First-principles data

Ta5Mn4Fe in P4/mmm by PBEsol+DMFT -> largest lasting moment of a d shell in the paramagnet 0.656 μB, largest instantaneous moment of a d shell 1.796 μB, mass enhancement of the quasiparticles 1.565
V3NP in #140, with the lattice vectors of Cr3NP by PBEsol+DMFT -> largest lasting moment of a d shell in the paramagnet 0.368 μB, largest instantaneous moment of a d shell 1.869 μB, mass enhancement of the quasiparticles 1.343
Ti4CoCu in #123, -1% (110) biaxial strain by PBEsol+DMFT -> largest lasting moment of a d shell in the paramagnet 0.289 μB, largest instantaneous moment of a d shell 1.673 μB, mass enhancement of the quasiparticles 1.318
Fe4Co3Pd in #139 by PBEsol+DMFT -> largest lasting moment of a d shell in the paramagnet 2.306 μB, largest instantaneous moment of a d shell 2.625 μB
pyrite-type PdS2 in Pa-3, at 4 GPa by PBEsol+DMFT -> largest lasting moment of a d shell in the paramagnet 0.111 μB, largest instantaneous moment of a d shell 0.912 μB, mass enhancement of the quasiparticles 1.136
HfZrMoTiO8 in #16, +0.8% [010] uniaxial strain by PBEsol+DMFT -> largest lasting moment of a d shell in the paramagnet 1.779 μB, largest instantaneous moment of a d shell 2.136 μB
Cu3Au-type VPt3, +3% (001) biaxial strain by PBEsol+DMFT -> largest lasting moment of a d shell in the paramagnet 1.368 μB, largest instantaneous moment of a d shell 2.222 μB, mass enhancement of the quasiparticles 2.089
La2Mn17 in #166 by PBEsol+DMFT -> largest lasting moment of a d shell in the paramagnet 1.808 μB, largest instantaneous moment of a d shell 2.668 μB, mass enhancement of the quasiparticles 2.816
Ti4CoIr8Al3 in P4/mmm, at 8 GPa by PBEsol+DMFT -> largest lasting moment of a d shell in the paramagnet 1.832 μB, largest instantaneous moment of a d shell 2.047 μB
Hf2VS6 in R-3 by PBEsol+DMFT -> largest lasting moment of a d shell in the paramagnet 1.033 μB, largest instantaneous moment of a d shell 1.904 μB, mass enhancement of the quasiparticles 1.919
LuMn6Se8 in #225, +1% [111] uniaxial strain by PBEsol+DMFT (remark: not the ground state) -> largest lasting moment of a d shell in the paramagnet 4.264 μB, largest instantaneous moment of a d shell 4.330 μB
PbRu2S6 in #162 by PBEsol+DMFT -> largest lasting moment of a d shell in the paramagnet 0.000 μB, largest instantaneous moment of a d shell 1.390 μB